1. unsupported (101) nanosheet comprising 5 cationic layers of t-ZrO<sub>2</sub> (P42/nmc), each surface loses 4 O per 45 Å² cell and gains 2 F per O lost, hkl referred to a 3.6 × 3.6 × 5.2 Å cell: one-shot HSE06 on r2SCAN+rVV10 orbitals and geometries (remark: not checked against measurements) energy of the crystal that it was cut from relative to the bulk monoclinic (P21/c) phase 96.6 meV per cation
2. Ba-doped monoclinic Hf<sub>0.5</sub>Zr<sub>0.5</sub>O<sub>2</sub> (P21/c) with Ba on 6.25% of cation sites and charge-compensating vacancies on 3.12% of O sites, Hf<sub>15</sub>Zr<sub>15</sub>Ba<sub>2</sub>O<sub>62</sub> SQS supercell, one configuration, matched to the polar phase's (001) plane at +2% biaxial strain, own lowest-energy orientation: GGA-PBEsol (remark: not checked against measurements) computed band gap (counting any defect levels) 3.8 eV
3. zinc blende SiGe, silicon-site gallium adjacent to a vacant silicon site (Ga<sub>Si</sub>–Va<sub>Si</sub>), ordered compound, not a random alloy, M<sub>tot</sub>(q = +1) = 0 μB, M<sub>tot</sub>(q = 0) = 1 μB: HSE06 + one-dimensional multiphonon theory (remark: the same atoms are lower as another defect; the carrier changes its orbital on the way; such values missed their lab check badly, and real capture can be far faster) direct multiphonon capture cross-section at 300 K (hole capture at charge 0) 4.5e-14 cm², direct multiphonon capture cross-section at 150 K (hole capture at charge 0) 8.7e-14 cm², direct multiphonon capture cross-section at 450 K (hole capture at charge 0) 3e-14 cm², direct multiphonon capture coefficient at 300 K (hole capture at charge 0) 7.7e-07 cm³/s, activation energy of the capture cross-section near 300 K (hole capture at charge 0) -0.03 eV
4. platinum dialuminide (PtAl<sub>2</sub>) [#225]: r²SCAN bulk modulus (uniform strain with no internal relaxation) 143 GPa
5. metallic rhodium (Rh) [#225], chromium at a substitutional site (Cr<sub>Rh</sub>): GGA-PBEsol (remark: this method missed its lab check) change in formation energy at a hydrostatic volume change of +1.5% 53 meV, change in formation energy at -1% strain under uniaxial stress along [100] -16 meV, change in formation energy at +1% strain under uniaxial stress along [100] 13 meV
6. the gas-phase oxidative addition Ru(CO)3 + SiH2Cl2 → RuH(SiHCl2)(CO)3: ωB97X-D3(BJ) Si-H distance (broken bond, in the product) 2.72 Å, Si-H Mayer bond order (broken bond, in the product) 0.00, Ru-Si distance (new bond in the product) 2.27 Å, Ru-Si Mayer bond order (new bond in the product) 1.06, Ru-H distance (new bond in the product) 1.64 Å, Ru-H Mayer bond order (new bond in the product) 0.81
7. amorphous indium gallium oxide with an atomic In:Ga ratio of 1:1, Ga atom (neighbours O at 1.84, 2.00, 2.00 and 2.05 Å; H at 1.64 Å; nearest metal In at 3.29 Å; 1.64 Å from the defect) at an O vacancy holding one H (charge -1; as H on metal; the missing O was bonded to 1 In and 2 Ga; nearest metals In at 1.5 Å, Ga at 1.7 Å, Ga at 2.7 Å, Ga at 3.5 Å and In at 3.7 Å): LAK ΔSCF on r2SCAN geometries (remark: not checked against measurements; a learned potential made the glass; metals trap two of the electrons, and in HSE06 such forms are almost never as stable as charge +1; without the cell's charged background, about 0.2 eV higher per unit of positive charge) core-level Ga 2p binding-energy shift (relative to its element's mean in the defect-free film) 0.14 eV
8. Si<sub>3</sub>Ge (space group P-4m2) in which Al replaces 2.08% of the Ge atoms (2.5×10²⁰ cm⁻³), ordered alloy supercell, periodic charge-neutral doping, pristine r2SCAN lattice constants, SOC not included: LAK on r2SCAN geometries (remark: the same calculation in HSE06 missed its lab check) optical effective mass (undoped host with as many holes in rigid bands) 0.331 m_e, unscreened plasma energy (undoped host with as many holes in rigid bands) 1.02 eV
9. reaction HiPr-amd* → iPr-amd* + H* on Al/Ni-terminated NiAl(110), HiPr-amd: N,N'-diisopropylacetamidine, iPr-amd: N,N'-diisopropylacetamidinate: rev-vdW-DF2 (remark: not checked against measurements) reaction energy (each species adsorbed separately) -0.20 eV
10. (0001) slab in vacuum with 3 cation layers cleaved from bulk wurtzite AlN (space group P6_3mc), 2×2 cell (33 Å²), adsorbed ion pairs at 3 per cell, F⁻ on the positive face, H⁺ on the negative face: r2SCAN+rVV10 (remark: not checked against measurements) surface stress along the cell's 6.20 Å edge (positive if tensile) 0.25 N/m, surface stress perpendicular to the cell's 6.20 Å edge (positive if tensile) 1.13 N/m, magnitude of the shear surface stress along the cell's 6.20 Å edge 0.77 N/m
11. non-crystalline InGaZnO<sub>4</sub>, O atom (neighbours In at 2.08 Å (which has 5 O), In at 2.12 Å (4 O), In at 2.38 Å (4 O); H at 2.25 Å; 2.16 Å from the defect) at an O vacancy holding one H (charge -1; as H on metal; the missing O was bonded to 3 In and 1 Ga; nearest metals In at 1.6 Å, In at 1.8 Å, In at 2.2 Å, Zn at 3.5 Å and Ga at 3.6 Å): HSE06 ΔSCF on r2SCAN geometries (remark: not checked against measurements; a learned potential made the glass; metals trap two of the electrons, and in HSE06 such forms are almost never as stable as charge +1; without the cell's charged background, about 0.2 eV higher per unit of positive charge) core-level O 1s binding-energy shift (relative to its element's mean in the defect-free film) -1.27 eV
12. the reaction H2O* + O* → 2 OH* on Mo(321): rev-vdW-DF2 (remark: this method missed its lab check; no saddle, as the path falls straight to the products; the top lies below the separated reactants or products) energy of the proposed path's top above the separately adsorbed reactants -0.05 eV
13. (101)-oriented α-cristobalite SiO<sub>2</sub> with a single-silanol surface concentration of 4.9 × 10¹⁴ cm⁻², surface O atom (bonded to Si, and to Si of the adsorbate; 0.1 Å above the adsorbate-free surface's top heavy atom) beside the adsorbed product of the step O-SiH(NMe2)2* + H2O → O-SiH(NMe2)(OH)* + HNMe2 (earlier: SiH(NMe2)3 binds at O-H and loses NMe2 as HNMe2), adsorbed at a surface density of 0.61 × 10¹⁴ per cm²: r2SCAN on r2SCAN+rVV10 geometries (remark: the product may have lower forms) Bader charge of O (ground state) -1.63 e, Bader charge of O (with the core hole, counting its charge) -0.91 e
14. Se-site Ti in free-standing 2H-MoSe<sub>2</sub> single layer: r2SCAN+rVV10 (remark: such values missed their lab check) transition level above valence band (+1/0) 0.09 eV, transition level below conduction band (+1/0) 1.48 eV, transition level relative to the vacuum level (+1/0) -5.49 eV, transition level above valence band (0/-1) 1.78 eV, transition level below conduction band (0/-1) -0.21 eV, transition level relative to the vacuum level (0/-1) -3.80 eV
15. wurtzite zinc(II) oxide [#186], zinc-site indium adjacent to zinc-site magnesium (In<sub>Zn</sub>–Mg<sub>Zn</sub>), charge +1, atom: O with 1 Mg at 1.99 Å, 2 Zn at 2.01 Å and 1 In at 2.06 Å, 2.0 Å from the defect: r²SCAN Bader charge of O (ground state) -1.34 e, change in the Bader charge of O (from the perfect crystal) -0.07 e
16. A-type lanthanum(III) oxide, lanthanum-site iron (Fe<sub>La</sub>), energetically preferred configuration in each charge state: HSE (remark: not checked against measurements) relaxation volume (charge +2, Fermi level at the valence band top) -0.8 Å³, relaxation volume (charge +2, Fermi level at the conduction band bottom) 0.9 Å³
17. SOCl<sub>2</sub> adsorbed on the clean, buckled-dimer Si(100)-p(2×2) surface, coverage 0.85 per nm², reacted: split into SO (on Si) and 2 × Cl (on Si), 2 S-Cl bonds opened: RPBE-D3//r2SCAN+rVV10 (remark: the same calculation in r2SCAN+rVV10 missed its lab check; other products may be lower) reactive adsorption energy from the gas (negative if exothermic) -5.95 eV
18. one Bi atom on free-standing monolayer 1H-WSe2 with a vacancy of one W and all its six Se neighbours, where it lands, in a periodic sheet of 74 atoms: HSE06+rVV10 on r2SCAN+rVV10 geometries highest filled level relative to the vacuum (on the atom's side) -5.53 eV, lowest empty level relative to the vacuum (on the atom's side) -5.08 eV
19. CaMgPb [#62], r2SCAN-relaxed structure, b < a < c: HSE06 + Boltzmann transport with a constant relaxation time (remark: the same calculation in r2SCAN missed its lab check on Hall coefficients for a constant mean free path; its Fermi surface is small, so slight doping could change this greatly) ordinary weak-field Hall coefficient at 295 K (negative if electron-like) (field along a) -365 ×10⁻¹⁰ m³/C, ordinary weak-field Hall coefficient at 295 K (negative if electron-like) (field along b) 1000 ×10⁻¹⁰ m³/C, ordinary weak-field Hall coefficient at 295 K (negative if electron-like) (field along c) 726 ×10⁻¹⁰ m³/C, ordinary weak-field Hall coefficient at 295 K (negative if electron-like) (averaged over directions) 455 ×10⁻¹⁰ m³/C
20. free pair of neutral neon and osmium atoms, lowest-energy electronic state found: scalar-relativistic r2SCAN energy of the next electron configuration found above the lowest (0.3 Å apart) 0.46 eV, energy of the next electron configuration found above the lowest (0.35 Å apart) 0.51 eV, energy of the next electron configuration found above the lowest (0.4 Å apart) 0.27 eV, energy of the next electron configuration found above the lowest (0.45 Å apart) 0.15 eV, energy of the next electron configuration found above the lowest (0.5 Å apart) 0.24 eV, energy of the next electron configuration found above the lowest (0.8 Å apart) 0.91 eV
21. gas-phase reaction Ti(SiH3)Cl3 → Ti(SiH3)Cl2 + Cl: CCSD(T)//PBE0-D3(BJ) bond dissociation enthalpy at 298 K 424.4 kJ/mol
22. amorphous multicomponent oxide with In, Ga and Zn cations in a mole ratio of 2:1:2, O atom (bonded to 2 In and 2 Zn; 3.03 Å from the defect) at an O vacancy holding one H (charge -1; as H on metal; the missing O was bonded to 1 In, 1 Ga and 2 Zn; nearest metals Ga at 1.5 Å, In at 1.9 Å, Zn at 2.2 Å, In at 3.0 Å and In at 3.6 Å): LAK on r2SCAN geometries (remark: such values missed their lab check; a learned potential made the glass; metals trap two of the electrons, and in HSE06 such forms are almost never as stable as charge +1) quadrupole coupling C_Q of ¹⁷O -2.23 MHz
23. amorphous multicomponent oxide with In, Ga and Zn cations in a mole ratio of 1:1:2, O atom (bonded to 1 Ga and 2 Zn; 2.71 Å from the defect) at an O vacancy holding one H (charge -1; as H on metal; the missing O was bonded to 1 In, 1 Ga and 2 Zn; nearest metals In at 1.7 Å, In at 2.1 Å, Zn at 2.2 Å, Ga at 2.7 Å and Zn at 3.2 Å): HSE06 on r2SCAN geometries (remark: such values missed their lab check; a learned potential made the glass; metals trap two of the electrons, and in HSE06 such forms are almost never as stable as charge +1; includes a lasting rearrangement of the glass) quadrupole coupling C_Q of ¹⁷O 5.47 MHz
24. cubic gallium(III) arsenide, interstitial carbon atom (C<sub>i</sub>), charge 0, spin 1, about Cs symmetry, nucleus: As with 1 C at 1.84 Å and 2 Ga at 2.41 Å, 1.84 Å from the atom with the most spin: PBEsol on HSE06 geometries quadrupole coupling eQVzz/h of ⁷⁵As 70.4 MHz, net spin on the atom (in its Voronoi cell) 0.567 electrons
25. Al2O3 on As-terminated GaAs(001), As atom (bonded to 2 Ga at 2.49 to 2.54 Å and 1 As at 2.53 Å; 0.8 Å into the GaAs from the interface) in a stack: PBEsol ΔSCF on HSE06 geometries (remark: atoms' shifts narrowly missed their lab check; one small model of the interface) core-level As 3d binding-energy shift (relative to the mean line inside the GaAs) 0.15 eV, initial-state part of the As 3d shift (relative to the mean line inside the GaAs) 0.16 eV, final-state (screening) part of the As 3d shift (relative to the mean line inside the GaAs) -0.01 eV
26. elementary step CH<sub>3</sub>CC* → CH<sub>2</sub>CC* + H* at the Al/Co-terminated (110) surface of CoAl: rev-vdW-DF2 C-H distance in the transition state (breaking bond) 1.59 Å, magnitude of the transition state's imaginary frequency (rigid slab) 997 cm-1, net Bader charge on the adsorbate in the transition state -1.16 e, zero-point correction to the forward barrier -0.18 eV
27. Ru/o-Hf<sub>0.5</sub>Zr<sub>0.5</sub>O<sub>2</sub>/Ru stack in short circuit ((111)-oriented Pca2_1 film, (0001)-oriented metal), 6 cation planes thick, ordered alloy, hcp Ru strained to fit the film, abrupt single-domain model, polarization counted from cubic fluorite, with 1/2 F added for each outermost cation at its top interface: LDA on r2SCAN+rVV10 geometries (remark: not checked against measurements) difference between the polarities in the two interfaces' mean electron barrier (polarized up minus down) 0.08 eV, energy difference between the polarities (polarized up minus down) -0.44 J/m²
28. free pair of neutral antimony and tellurium atoms, lowest state found, referenced to the free atoms: scalar-relativistic Hartree-Fock (remark: not checked against measurements) interaction energy (0.8 Å apart) 779.3 eV, interaction energy (0.9 Å apart) 498.7 eV, interaction energy (1 Å apart) 317.5 eV, interaction energy (1.1 Å apart) 204.9 eV, interaction energy (1.2 Å apart) 135.0 eV, interaction energy (1.3 Å apart) 90.74 eV
29. Si<sub>3</sub>Ge (space group P-4m2) in which In replaces 2.08% of the Si atoms (7.5×10²⁰ cm⁻³), ordered alloy, periodic array of neutral dopants, site beside 2 Si and 2 Ge, at the undoped r2SCAN lattice, site symmetry mm2, no spin-orbit coupling: HSE06 on r2SCAN geometries (remark: not checked against measurements; another form is close in energy, and other methods may prefer it) shift on doping of the lowest level into which the valence band edge splits 0.170 eV, spectral weight of the lowest level into which the valence band edge splits 46 %, shift on doping of the second-lowest level into which the valence band edge splits 0.231 eV, spectral weight of the second-lowest level into which the valence band edge splits 43 %
30. amorphous multicomponent oxide with In, Ga and Zn cations in a mole ratio of 5:1:3, In atom (bonded to 5 O and 1 H; to 6 O without the defect; 2.05 Å from the defect) at an O vacancy holding one H (charge +1; as H on metal; the missing O was bonded to 3 In and 1 Zn; nearest metals Zn at 1.8 Å, In at 2.2 Å, In at 2.3 Å, In at 2.5 Å and In at 3.6 Å): LAK on r2SCAN geometries (remark: such values missed their lab check, which had only other elements; a learned potential made the glass) quadrupole coupling C_Q of ¹¹⁵In -228 MHz
31. free pair of neutral tin and thallium atoms, lowest-energy electronic state found: scalar-relativistic r2SCAN highest occupied orbital energy (1.5 Å apart) -5.15 eV, highest occupied orbital energy (1.6 Å apart) -4.98 eV, highest occupied orbital energy (1.8 Å apart) -4.71 eV, highest occupied orbital energy (2 Å apart) -4.48 eV, highest occupied orbital energy (2.2 Å apart) -4.33 eV, highest occupied orbital energy (2.4 Å apart) -4.53 eV
32. Os2Al3 [I4/mmm], interstitial Os: r2SCAN + transition-state theory with r2SCAN vibrations (remark: this method missed its lab check on diffusion in compounds; its lowest form is Os on Al's site plus Al interstitial; a lower path may exist; uses lower magnetic states in which it wasn't relaxed) log10 of the defect's own diffusion coefficient in cm²/s at 300 °C (along c) -9.3